First-principles data

the reaction O2* → 2 O* on Rh(211) precovered with 1.7 (EtCp) per nm², 1.78 nm² cell
functional: rev-vdW-DF2
length of the breaking O-O bond at the TS: 1.69 Å
ν_imag of the transition state (magnitude, slab frozen): 403 cm⁻¹
net charge on the adsorbate at the saddle point (Bader partitioning): -0.91 e
zero-point vibrational energy correction to the forward reaction barrier: -0.03 eV